DFT results

A Ga atom (bonded to 4 O; 3.97 Å from the defect) at an O vacancy (charge 0; the missing O was bonded to 2 Ga and 1 Zn; nearest metals Ga at 1.2 Å, Ga at 1.5 Å, Zn at 2.7 Å, Ga at 3.5 Å and Zn at 3.6 Å) in amorphous Ga-Zn-O with Ga:Zn = 2:1 was studied in r2SCAN (remark: not checked against measurements; a learned potential made the glass; includes a lasting rearrangement of the glass; with the core hole its sign may differ), where its initial-state Ga 1s core-level binding energy shift relative to the Ga average in the defect-free film equals -0.47 eV and its Ga 1s binding energy shift without final-state effects, relative to the same atom in the absence of the defect equals -0.27 eV.